Simulation summary

amorphous In-Ga-O with In:Ga = 2:1, Ga atom (with a share of the trapped electrons; neighbours O at 1.89, 1.91, 2.08 and 2.08 Å; nearest metal In at 2.66 Å; 1.85 Å from the defect) at an O vacancy (charge 0; the missing O was bonded to 1 In and 2 Ga; nearest metals In at 1.8 Å, Ga at 1.8 Å, Ga at 2.7 Å, Ga at 3.0 Å and In at 3.6 Å) by LAK ΔSCF on r²SCAN geometries (remark: not checked against measurements; a learned potential made the glass; the structure isn't a minimum in HSE06; it may ionize in a larger cell) -> core-level Ga 2p binding-energy shift (relative to its element's mean in the defect-free film) -0.65 eV
amorphous Ga-Zn-O with Ga:Zn = 5:1, Ga atom (with a share of the trapped electrons; neighbours O at 1.84, 1.90 and 1.91 Å; nearest metal Ga at 2.44 Å; 4.29 Å from the defect) at interstitial H (charge -1; as a hydroxyl; nearest metals Ga at 2.2 Å, Zn at 2.5 Å, Ga at 2.5 Å, Ga at 2.7 Å and Ga at 3.1 Å) by HSE06 ΔSCF on r²SCAN geometries (remark: not checked against measurements; a learned potential made the glass; metals trap two of the electrons; includes a lasting rearrangement of the glass; without the cell's charged background, about 0.2 eV higher per unit of positive charge) -> core-level Ga 2p binding-energy shift (relative to its element's mean in the defect-free film) -1.31 eV